DFT results

formula	space group	case	theory	result
SnF$_{4}$ (001) surface	-	top Sn atom (originally bonded to 6 F) carrying 1 SCH3 (the surface has 1 F fewer), in-plane supercell area: 1.65 nm2	r2SCAN+rVV10	Bader charge of the Sn atom 2.48 e; total Bader charge of the ligands -0.16 e; outward displacement of the Sn atom 0.18 Å; length of the Sn atom's shortest bond to the surface 2.08 Å; number of the Sn atom's remaining bonds to the surface 4
MgZnSe$_{2}$	P$\bar{4}$m2	Zn-site Sn, atomically ordered alloy	r2SCAN+rVV10	Bader charge of the Sn atom (defect charge +2) 1.36 e; Bader charge of the Sn atom (defect charge +1) 1.08 e; Bader charge of the Sn atom (defect charge 0) 0.91 e
cubic La$_{2}$O$_{3}$	-	La-site Sn, 8a site, CN = 6 (O), d$_{avg}$ = 2.45 Å	r2SCAN	Bader charge of the Sn atom (defect charge +1) 2.49 e; Bader charge of the Sn atom (defect charge -1) 1.32 e; Bader charge of the Sn atom (defect charge -3) 0.20 e